Calculated properties

r2SCAN shifted to the HSE06 gap run on RbCoScS3 [P21/m] finished: refractive index at 589 nm (at 28° from a) = 2.09, refractive index at 589 nm (at 50° from c) = 2.46, refractive index at 589 nm (along b) = 2.48